{"compound": "homogeneous gas reaction in which RuF5 and AlI3 swap ligands to yield RuF4I and AlFI2", "method": "ωB97X-D3(BJ)", "interatomic distance R(Ru-I) of the newly created bond in the first product [Å]": 2.48, "first-product Mayer bond order for the newly created Ru–I bond": 1.30, "Hirshfeld charge of Ru in the first product [e]": 0.82, "newly formed Al–F bond distance in product 2 [Å]": 1.64, "Al-F Mayer BO (bond formed, product 2)": 1.14, "Al Hirshfeld charge (product 2) [e]": 0.50}